| Compound | Space group | System | Theory | Remark | Result |
|---|---|---|---|---|---|
| the reaction CO* → C* + O* on Al/Co-terminated CoAl(110) | - | - | RPBE//rev-vdW-DF2 | - | ETS − EIS, with the adsorbed reactant as initial state 2.34 eV; transition-state energy relative to the gas-phase reactant 0.44 eV |
| wurtzite gallium mononitride | P63mc | Al_Ga-V_Ga, charge 0, spin 3/2, about Cs symmetry, nucleus: N with 1 Al at 1.87 Å and 2 Ga at 1.92 Å, 3.51 Å from the atom with the most spin | HSE06 hybrid DFT | - | nitrogen-14 hyperfine interaction tensor eigenvalue closest to zero 2.04 MHz; ¹⁴N A-tensor eigenvalue of intermediate magnitude 2.15 MHz; ¹⁴N HFC tensor principal value of greatest magnitude 30.2 MHz; core contribution to A_iso(¹⁴N) -9.65 MHz |
| fragmentation of an isolated ScH2(NH2) molecule into ScH2⁻ and NH2 upon electron attachment | - | - | PBE0-D3(BJ)//ωB97X-D3(BJ) | not checked against measurements | thermodynamic threshold energy at 0 K 3.49 eV |
| Cu/Cu(111), single adatom at a B-type step with alternating Cu and Ta edge atoms | - | - | transition-state theory on PBEsol with r2SCAN+rVV10's prefactor | the same calculation in r2SCAN+rVV10 missed its lab check on barriers; the adatom is metastable, as it's lower once it enters or rearranges the surface; the added element's arrangement is assumed; the prefactor is assumed, and may be tenfold off; only a scale, as the barrier is under 3 kT | per-path rate constant for interlayer exchange down the step at 250 °C 1.8e+11 s⁻¹; per-path rate constant for interlayer exchange down the step at 400 °C 3.1e+11 s⁻¹ |
| wurtzite-type AlN with lutetium substituted on 8.33% of the cation sites | - | (0001) film, biaxial strain ε = +1%, one Al44Lu4N48 quasirandom cell, no domain walls | r2SCAN+rVV10 | not checked against measurements | e33 1.92 C/m2; e31 -0.60 C/m2; e15 -0.24 C/m2; e31,f -1.33 C/m2 |
| gas-phase ligand exchange Cu(dmap)2 + Si2H6 → CuH(dmap) + CH3N(CH3)CH2CH(CH3)OSiH2SiH3 | - | dmap: 1-dimethylamino-2-propoxide | transition-state theory with Eckart tunneling on PW6B95-D3(BJ)//ωB97X-D3(BJ) | not checked against measurements | common logarithm of the high-pressure limiting rate coefficient in cm³ molecule⁻¹ s⁻¹ at 100 °C -17.2; common logarithm of the high-pressure limiting rate coefficient in cm³ molecule⁻¹ s⁻¹ at 200 °C -16.8; common logarithm of the high-pressure limiting rate coefficient in cm³ molecule⁻¹ s⁻¹ at 300 °C -16.5; common logarithm of the high-pressure limiting rate coefficient in cm³ molecule⁻¹ s⁻¹ at 400 °C -16.2 |
| hydrogen-covered silicon (111) surface | - | reaction Ge2H6(g) + H* → GeH3* + GeH4(g) (exchange with a surface group; the molecule's Ge atom gives one of its own H atoms to the leaving group, and takes the surface's) at a surface Si atom, 1.15 nm² supercell | r2SCAN+rVV10 | - | ZPE correction to the adsorption energy of the unreacted adsorbed state 0.01 eV; change in zero-point energy from the separated reactants to the separated products -0.02 eV |
| gaseous Rh(MeCp)2 | - | name: bis(methylcyclopentadienyl)rhodium | ωB97X-D3(BJ) | - | E_ZPE 6.076 eV |
| amorphous MgSiO3 network | - | reaction Si-O + NH3 → Si-NH2 + H-O of one molecule with one Si-O bond, at a typical Si–O–Si linkage of 125°, breaking bond 1.63 Å, target Si bonded to 4 O, leaving O to 2 Si | PBE0-D3(BJ) on r2SCAN+rVV10 geometries | barely checked against measurements; a learned potential made the glass; other bonds change too; probably about 0.2 eV too low, to judge by coupled cluster on molecules; the search is unsure in glasses with a metal; includes the molecule's move from another atom, where it may react more easily | E_act with respect to the molecule's most favorable state next to the bond 3.77 eV |
| amorphous In-Ga-Zn oxide (In:Ga:Zn = 2:2:1) | - | O atom (neighbours Ga at 1.87 Å (which has 5 O), Zn at 1.94 Å (4 O), In at 2.19 Å (6 O)), defect-free, quenched sample 4, 1 eV broadening, energy scale calibrated to ZnO's measured peak | LAK with a full core hole on r2SCAN geometries | not checked against measurements; a learned potential made the glass | cross section at the 1st of 2 maxima in the O K-edge NEXAFS spectrum 0.81 Mb; σ_peak (O K-edge, 2nd of 2 peaks) 0.75 Mb |
| MoF6 adsorbed on Si-terminated tetragonal MoSi2(112) | - | - | detailed balance with unit sticking on RPBE//rev-vdW-DF2 | the same calculation in rev-vdW-DF2 missed its lab check on binding energies | desorption rate constant at 200 °C, log10(k/s⁻¹) -4.9; desorption rate constant at 300 °C, log10(k/s⁻¹) -1.5; desorption rate constant at 400 °C, log10(k/s⁻¹) 0.8 |
| subsurface interstitial N under the W(110) surface | - | 1.8 N atoms/nm², most stable site up to 2.15 Å deep | rev-vdW-DF2 | - | lowest of the three N normal-mode frequencies in a rigid host 355 cm-1; ν_mid(N) (middle of 3 modes, fixed host) 402 cm-1; highest of the three N normal-mode frequencies in a rigid host 781 cm-1 |
| N on O's site in amorphous InGaZnO4 | - | at an O site originally bonded to Ga at 1.89 Å, Zn at 1.95 Å, In at 2.12 Å | HSE06 (relaxed in HSE06) | a learned potential made the glass; not checked against measurements, and a related check on crystals missed; one site in one model; includes a lasting rearrangement of the glass | correlation energy U 0.01 eV |
| the reaction Ir(EtCp)(CO)2* + O* → Ir(EtCp)(CO)* + CO2* on Ir(111) | - | - | harmonic transition-state theory on RPBE//rev-vdW-DF2 | only an estimate, as no saddle converged | lg(kf/s⁻¹) at 200 °C, site-normalised, unit coverages 11.3; lg(kf/s⁻¹) at 300 °C, site-normalised, unit coverages 11.8; lg(kf/s⁻¹) at 400 °C, site-normalised, unit coverages 12.2; log₁₀(k_−1/s⁻¹), reverse step, per site with θ = 1 for each reacting adsorbate, T = 300 °C 2.2 |
| amorphous InZnO_x (In/Zn = 2/1) | - | O atom (bonded to 2 In and 1 Zn; to 3 In and 1 Zn without the defect; 3.19 Å from the defect) at an O vacancy (charge 0; the missing O was bonded to 3 In and 1 Zn; nearest metals In at 1.7 Å, Zn at 1.8 Å, In at 2.2 Å, In at 3.0 Å and In at 3.3 Å) | r2SCAN meta-GGA | not checked against measurements; a learned potential made the glass; it may ionize in a larger cell; with the core hole its sign may differ | O 1s binding energy shift in the initial-state approximation, relative to the O mean in the pristine film -0.23 eV; O 1s binding energy shift in the initial-state approximation, relative to the same atom without the defect 0.01 eV |
| isolated neutral N–Mn atom pair | - | lowest electronic state found, unrestricted calculation | scalar-relativistic Hartree-Fock | unlike r2SCAN's | 2M_S at R = 0.2 Å 2; 2M_S at R = 0.25 Å 2; 2M_S at R = 0.3 Å 2; 2M_S at R = 0.35 Å 2; 2M_S at R = 0.4 Å 2; 2M_S at R = 0.45 Å 2 |
| gaseous In(CH3O)(CH3)2 | - | - | ωB97X-D3(BJ) | - | electric dipole moment 2.41 D |
| Gd–Ti co-doped polar o-phase Hf0.5Zr0.5O2 (Pca2_1) with Gd on 6.25% and Ti on 3.12% of cation sites, compensated by vacancies on 1.56% of O sites | - | zero pressure, one Zr15Hf14Gd2TiO63 SQS | r2SCAN+rVV10 | - | effective coordination number of Gd 6.9; average first-shell bond length of Gd 2.304 angstrom; effective coordination number of Hf 6.7; average first-shell bond length of Hf 2.129 angstrom; effective coordination number of Zr 6.6; average first-shell bond length of Zr 2.144 angstrom |
| the (11-26)[1-100] symmetric tilt grain boundary in hcp Os | - | - | r2SCAN meta-GGA | - | distance from the centre of the largest interstitial void to the nearest atomic nucleus 2.08 angstrom |
| wurtzite cadmium monosulfide | - | Cl_i | DD-RSH-CAM | - | nearest-neighbour Cl–S distance, charge state +1 2.04 angstrom; nearest-neighbour Cl–Cd distance, charge state -1 2.64 angstrom |
| amorphous HfO2 with 6.7 OH/nm² | - | reaction O-H* + HfCp2Cl2 → O-Hf(C5H5)2Cl* + HCl (HfCp2Cl2 = dichlorobis(cyclopentadienyl)hafnium) at a full inhibitor layer of (dimethylamino)trimethylsilane (bound by SiMe3(NMe2) + H* → SiC3H9* + C2H7N; 2.5 per nm²), less one molecule per cell,, lateral cell area 1.19 nm², under 10 Pa of gas | transition-state theory on ωB97M-V//r2SCAN+rVV10 | not checked against measurements; from a constrained structure, not a true saddle; one patch of a glass that a learned potential made; with estimated vibrations | log10 of the net rate per site in s⁻¹ at 150 °C, ignoring competing reactions -4.0; log10 of the net rate per site in s⁻¹ at 250 °C, ignoring competing reactions -3.1; log10 of the net rate per site in s⁻¹ at 350 °C, ignoring competing reactions -2.6 |
| an O vacancy near the interface of Al2O3 on Ga-terminated GaAs(001) | - | 0.1 Å into the amorphous Al2O3 from interface 1, the upper cation-terminated (001) face of GaAs against Al2O3, total charge +1, reaction: H in the O vacancy → the vacancy + H on a nearby anion | HSE06 + transition-state theory with a kT/h prefactor | one path at one site in one model; not checked against measurements | log₁₀ of the forward reaction rate (s⁻¹) including zero-point energy at 125 °C -4.6; log₁₀ of the forward reaction rate (s⁻¹) including zero-point energy at 400 °C 2.8 |
| distorted, bare (100) slab of cubic TaN | - | C atom (bonded to 3 H and N; one of 4 alike) of intact adsorbed SiMe2(NMe2)2, adsorbate coverage of 0.65 per nm² | RPBE ΔSCF on r2SCAN+rVV10 geometries | its lab check passed, but had no case like this; the thin slab distorts; the surface is metastable, as it has a lower form; partly dissociated, with a bond stretched by over 18%; the slab is probably too thin, so it may be 0.4 eV off; the hole is probably overscreened in this small cell | EB(C 1s) (EF = 0, calibrated to one experimental line) 286.22 eV |
| surface reaction SiH2I2* → SiHI2* + H* on the Ni-terminated δ-Ni2Si(100) surface (axes b < a < c) | - | - | r2SCAN+rVV10//rev-vdW-DF2 | the same calculation in rev-vdW-DF2 missed its lab check; an adsorbate has partly split; it probably has a faster way to split | ETS − EIS, with the adsorbed reactant as initial state 0.10 eV |